First-principles data

With DFT (PBEsol), we obtain for fergusonite lutetium niobate a volume of 11.7 Å³ per atom.